[N12-SX] (100) Li2RaGeSe4 surface in #121, 3.5 Å film: calculated electronic band gap = 2.7 eV
[HSE06] Ta2RuNiSn2 in #122: enthalpy of formation = -0.4 eV atom⁻¹
[PBEsol] Mg2ZnCdS4 in Cm: mean atomic volume = 22 Å³ per atom
[PBEsol] Hf3Zr4N7 in #12: DOS within ~0.4 eV of E_F = 0.317 states/eV per atom
[r2SCAN] PdIn6 in #123, neutral In-site vacancy (site 2 of 3), 28-atom cell: average outward relaxation of the first-neighbor shell around the defect = -0.112 angstrom, largest host-atom relaxation distance = 0.254 angstrom
[r2SCAN] Cr3Fe2Ir4 in #71 (remark: not the ground state; doubtful: the cell and its end members may not have kept one structure): alloy formation enthalpy from the I4/mmm parent compounds Fe5Ir4 and Cr5Ir4 = -127.9 meV/atom
[optB88-vdW] La6Sb2AsBr6 in #162: calculated electronic band gap = 0.0 eV
[r²SCAN+rVV10] PtTeCl2 in #2, 2D sheet, 2 layers: energy of cleavage = 0.3 J m-2
[HISS] (010) Ga2AlNAs2 surface in #8, 5.6 Å film: calculated minimum vertical band gap = 1.751 eV
[PBEsol] Ta3MoSi2 in #42, neutral H interstitial defect, 36-atom cell: DOS within ~0.4 eV of E_F = 0.666 states/eV per atom
[HSE06] (100) Ag2GeS2Se surface in #36, 5.9 Å film: ionization potential (IP) = 6.3 eV
[r2SCAN] TaNi2Au in #69: mean atomic volume = 14 Å³ per atom
[PBEsol+DMFT] 4H-Ag in P63/mmc, Mo substituting for Ag (site 1 of 2), 1 in 36: largest long-lived d-shell local moment in the paramagnetic state = 2.507 μB, largest equal-time local magnetic moment of any d shell = 2.978 μB
[r2SCAN] Y2RuNi in #225, neutral Ni-site vacancy, 32-atom cell: DOS within ~0.4 eV of E_F = 0.535 states/eV per atom
[r2SCAN] Sr2Rh5Zn5 in Pmmm, Ca substituting for Sr (next to 12 Rh and 6 Zn), 1 in 4: DOS within ~0.4 eV of E_F = 0.559 states/eV per atom
[r2SCAN] Ag5Bi2O6 in #162, Mn substituting for Ag (3-fold site), 1 in 15: DOS within ~0.4 eV of E_F = 0.063 states/eV per atom, spin polarization ratio near the Fermi energy = -0.60 %, total magnetic moment per cell = 3 μB
[r2SCAN] full-Heusler TiCo2Si: DOS within ~0.2 eV of E_F = 0.215 states/eV per atom, average v_F = 4.241 10⁵ m/s, spin polarization ratio near the Fermi energy = 100 %, maximum atom-resolved spin moment = 1.163 μB
[BLYP] MgMn5Se6 in #189: maximum atom-resolved spin moment = 4.564 μB
[PBEsol] V5W2Cr in I4/mmm, (100) surface, 4.2 Å film: work function Φ = 4.8 eV
[BEEF-vdW] Pt5PdTe4S8 in #1 (remark: doubtful: the gap is so narrow that the bands may be crossed or inverted): calculated electronic band gap = 0.1 eV
[HISS] In2Ga2BAs5 in I-4m2, (100) surface, 5.9 Å film (remark: doubtful: so small a gap may close between the k-points): calculated electronic band gap = 0.0 eV
[PBEsol] Ca2CuFeO3S, (100) film, about 8 Å thick, with Co for the outermost Fe: work function Φ = 4.1 eV
[r2SCAN] BeAg2GeTe4 in #42: DOS within ~0.4 eV of E_F = 0.264 states/eV per atom
[HSE06] (100) Nb5V surface in #12, 14.5 Å film: calculated electronic band gap = 0.0 eV